First-principles data

Within r²SCAN, HgNO3 [R3m] is found to have a formation energy from the elements of -0.2 eV atom⁻¹. Within GGA-PBEsol, AgCl2Na [R-3m] is found to have a formation energy from the elements of -1.1 eV atom⁻¹. Al3N2P [Amm2] was studied in r2SCAN+D3(BJ), where its formation energy from the elements equals -0.4 eV atom⁻¹. Within GGA-PBE, Mg2GeCo3O6 [P3m1] is found to have a formation energy from the elements of -1.3 eV atom⁻¹. NbO4Zr [P-4m2] was studied in r²SCAN, where its formation energy from the elements equals -3.2 eV atom⁻¹. Within LDA, MgN2Sn [R3m] is found to have a formation energy from the elements of -0.5 eV atom⁻¹. Within GGA-PBE, Ge2Hg3K2Se8 [C2] is found to have a formation energy from the elements of -0.5 eV atom⁻¹. NbS2Te2W [P3m1] was studied in GGA-PBE (remark: doubtful: it includes the strain energy of another functional's geometry), where its formation energy from the elements equals -0.5 eV atom⁻¹. Within rSCAN, NiAg3Al3 [Cm] (remark: doubtful: it includes the strain energy of another functional's geometry) is found to have a formation energy from the elements of -0.2 eV atom⁻¹. Within r²SCAN, P2S3Ti3 [P-62m] (remark: doubtful: it includes the strain energy of another functional's geometry) is found to have a formation energy from the elements of -1.0 eV atom⁻¹. Sc2GeSiO7 [Cm] was studied in GGA-PBE (remark: doubtful: it includes the strain energy of another functional's geometry), where its formation energy from the elements equals -2.8 eV atom⁻¹. Within optB86b-vdW, MgPb3ZnTe5 [Cm] (remark: doubtful: it includes the strain energy of another functional's geometry) is found to have a formation energy from the elements of -0.4 eV atom⁻¹. ordered Mg0.125Cd0.25Zn0.625S [P3m1] was studied in GGA-PBEsol (remark: doubtful: it includes the strain energy of another functional's geometry), where its formation energy from the elements equals -0.8 eV atom⁻¹. ordered Hf0.75Ti0.25O2 [P4/mmm] was studied in MACE-MPA-0 (machine-learned potential), where its formation energy from the elements equals -3.5 eV atom⁻¹. Within PET-OMat-S (machine-learned potential), WSnSe4 [Pmn21] (remark: doubtful: it includes the strain energy of another functional's geometry) is found to have a formation energy from the elements of -0.3 eV atom⁻¹. N8SiZr5 [R-3m] was studied in PET-OMAD-S (machine-learned potential), where its formation energy from the elements equals -1.4 eV atom⁻¹. Within vdW-DF-cx, gamma-In2Se3 [P61] (remark: doubtful: it includes the strain energy of another functional's geometry) is found to have a formation energy from the elements of -0.5 eV atom⁻¹. Experimentally, In2Se3 (phase not stated) has a formation enthalpy of -345.6 kJ/mol, or -0.7164 eV/atom (298 K). Within PET-OMat-S (machine-learned potential), CrCuS2 [P-3m1] is found to have a formation energy from the elements of -0.5 eV atom⁻¹. Within SCAN, CoIr2Si6 [I4/mmm] (remark: doubtful: it includes the strain energy of another functional's geometry) is found to have a formation energy from the elements of -0.5 eV atom⁻¹. Al2Ga2N3P [Pmm2] was studied in GGA-PBE, where its formation energy from the elements equals -0.7 eV atom⁻¹. Within GGA-PBEsol, AsGa2N3 [Imm2] is found to have a formation energy from the elements of 0.0 eV atom⁻¹. perovskite F3KMg [Pm-3m] was studied in GGA-PBEsol, where its formation energy from the elements equals -3.3 eV atom⁻¹. Ge2PbSi [Ima2] (C2 atomic arrangement) was studied in GGA-PBEsol, where its formation energy from the elements equals 0.2 eV atom⁻¹. Within r²SCAN, ordered Ge0.7Si0.3 [Imm2] (remark: doubtful: it includes the strain energy of another functional's geometry) is found to have a formation energy from the elements of 0.0 eV atom⁻¹.